formula; symmetry; theory; remark; energy relative to the composition-weighted average of Sr2Pb2As3Cl3 and Sr2Pb2Bi3Cl3 in their Cm forms [meV/atom]
Bi2Pb2Sr2AsCl3; Cm; DFT-PBE; doubtful: the cell and its end members may not have kept one structure; 0.034